crystal  space group  functional  states at the Fermi level per eV per atom of its element (La 5d)  states at the Fermi level per eV per atom of its element (La 4f)  states at the Fermi level per eV per atom of its element (Co 3d)  states at the Fermi level per eV per atom of its element (Te 5s)  states at the Fermi level per eV per atom of its element (Te 5p)
tetragonal lanthanum magnesium cobalt telluride La₂MgCoTe  No. 123  r2SCAN+rVV10  0.62  0.099  0.24  0.011  0.053